An O atom (bonded to 1 In, 1 Ga and 1 Zn at 1.84 to 2.09 Å) in amorphous InGaZnO4 with a low mass density of 5.24 g cm⁻³ (quenched, defect-free, sample ID 7) was studied in HSE06 on r²SCAN geometries (remark: such values missed their lab check; a learned potential made the glass), where its ¹⁷O quadrupole coupling constant (C_Q) equals 5.93 MHz.

Within DFT-r2SCAN, an O atom (bonded to 2 Ga at 1.79 to 1.81 Å) in amorphous 1:2:1 indium-gallium-zinc oxide (quenched, defect-free, sample ID 4) (remark: such values missed their lab check; a learned potential made the glass) is found to have a ¹⁷O quadrupole coupling constant (C_Q) of -6.06 MHz and a quadrupolar asymmetry parameter η_Q of 0.64.